{"formula": "cubic HfGaIr2", "sg": "Fm-3m, #225", "case": "in the HfMnIr2 lattice", "xc": "HSE06", "electronic density of states near the Fermi level (within about 0.2 eV) [states/eV per atom]": 0.819, "mean Fermi speed [10⁵ m/s]": 3.444, "elastic constant C11 [GPa]": -94.61, "elastic constant C12 [GPa]": 375.8, "elastic constant C44 [GPa]": 70.49}
{"formula": "tetragonal ScTiCu4Ga2", "sg": "P4/mmm, #123", "xc": "PBEsol", "electronic density of states near the Fermi level (within about 0.2 eV) [states/eV per atom]": 0.635, "spin polarization ratio near the Fermi energy [%]": 26.13, "maximum atom-resolved spin moment [Bohr magnetons]": 0.300}
{"formula": "tetragonal SbSO", "sg": "I4/mmm, #139", "xc": "PBEsol", "electronic density of states near the Fermi level (within about 0.2 eV) [states/eV per atom]": 0.100}
{"formula": "orthorhombic Fe2Pt7", "sg": "Fmmm, #69", "xc": "HSE06", "electronic density of states near the Fermi level (within about 0.2 eV) [states/eV per atom]": 0.329, "spin polarization ratio near the Fermi energy [%]": -10.78, "maximum atom-resolved spin moment [Bohr magnetons]": 3.774}
{"formula": "hexagonal Zr2GaC", "sg": "P63/mmc, #194", "xc": "SCAN", "electronic density of states near the Fermi level (within about 0.2 eV) [states/eV per atom]": 0.318}
{"formula": "monoclinic ScSbS2", "sg": "C2/c, #15", "xc": "LDA", "electronic density of states near the Fermi level (within about 0.2 eV) [states/eV per atom]": 0.164}
{"formula": "tetragonal LuScSi", "sg": "I4/mmm, #139", "case": "(001) in-plane biaxial strain of -3%, no out-of-plane cell relaxation", "xc": "LDA", "electronic density of states near the Fermi level (within about 0.2 eV) [states/eV per atom]": 1.295}
{"formula": "rhombohedral MgCuSSe", "sg": "R3m, #160", "xc": "TASK", "electronic density of states near the Fermi level (within about 0.2 eV) [states/eV per atom]": 0.601}
{"formula": "cubic copper", "sg": "Im-3m, #229", "case": "P = 2 GPa", "xc": "PBEsol", "electronic density of states near the Fermi level (within about 0.2 eV) [states/eV per atom]": 0.304, "mean Fermi speed [10⁵ m/s]": 10.93, "elastic constant C11 [GPa]": 168.0, "elastic constant C12 [GPa]": 177.4, "elastic constant C44 [GPa]": 120.2}
{"formula": "monoclinic Sr2BaNbO6", "sg": "C2/m, #12", "xc": "r2SCAN", "electronic density of states near the Fermi level (within about 0.2 eV) [states/eV per atom]": 0.969}
{"formula": "MnNiGa", "sg": "P63/mmc", "xc": "r2SCAN", "electronic density of states near the Fermi level (within about 0.2 eV) [states/eV per atom]": 0.392, "spin polarization ratio near the Fermi energy [%]": -3.87, "maximum atom-resolved spin moment [Bohr magnetons]": 3.838}
{"formula": "rhombohedral Ag2S3", "sg": "R-3m, #166", "case": "P = 5 GPa", "xc": "LDA", "electronic density of states near the Fermi level (within about 0.2 eV) [states/eV per atom]": 0.423}